Relaxed structures from a DFT study of the gas-phase ligand exchange Si(CH3)2(OCH3)2 + Al(CH3)3 → Si(CH3)3(OCH3) + Al(CH3O)(CH3)2

They can include metastable forms and fragments. Learned potentials proposed many of the starting structures.

The products' complex (1 Al, 7 C, 21 H, 2 O and 1 Si atoms, singlet), relaxed in ωB97X-D3(BJ):
32
pbc="F F F"
C 1.763 -1.039 1
H 1.254 -1.413 1.901
H 2.47 -0.251 1.29
H 2.315 -1.854 0.513
O 0.813 -0.471 0.086
Si -0.437 -1.44 -0.597
C 0.141 -3.211 -0.457
H 1.085 -3.386 -0.997
H -0.624 -3.855 -0.922
H 0.264 -3.546 0.584
C -1.963 -1.206 0.434
H -2.756 -1.894 0.098
H -2.342 -0.178 0.364
H -1.754 -1.426 1.493
O -0.717 1.706 -0.751
C -1.934 2.332 -0.467
H -2.179 2.323 0.614
H -1.934 3.389 -0.796
H -2.765 1.827 -0.998
Al 0.652 1.474 0.295
C -0.615 -0.97 -2.377
H 0.327 -1.149 -2.921
H -0.878 0.092 -2.466
H -1.401 -1.583 -2.848
C 0.24 1.67 2.213
H 1.089 1.416 2.872
H -0.614 1.042 2.525
H -0.035 2.713 2.456
C 2.368 2.11 -0.416
H 2.392 3.214 -0.437
H 3.249 1.792 0.168
H 2.523 1.772 -1.456

The reactants' complex (1 Al, 7 C, 21 H, 2 O and 1 Si atoms, singlet), relaxed in ωB97X-D3(BJ):
32
pbc="F F F"
C -0.237 1.607 -1.329
H -1.183 1.537 -1.885
H -0.187 2.567 -0.804
H 0.614 1.524 -2.02
O -0.173 0.548 -0.35
Si -1.073 -0.856 -0.712
C -0.465 -1.566 -2.304
H -0.577 -0.852 -3.134
H 0.597 -1.841 -2.219
H -1.041 -2.469 -2.559
C -0.956 -1.987 0.742
H 0.074 -2.327 0.911
H -1.309 -1.508 1.666
H -1.585 -2.87 0.541
O -2.612 -0.346 -0.968
C -3.398 0.231 0.064
H -4.335 0.602 -0.378
H -3.647 -0.514 0.839
H -2.876 1.076 0.545
Al 1.481 0.536 0.785
C 0.8 0.178 2.606
H 0.785 -0.885 2.898
H 1.443 0.699 3.339
H -0.22 0.575 2.76
C 2.533 -0.864 -0.142
H 2.682 -0.626 -1.211
H 2.118 -1.886 -0.09
H 3.543 -0.921 0.302
C 2.172 2.373 0.542
H 1.482 3.16 0.899
H 3.086 2.472 1.156
H 2.466 2.632 -0.49
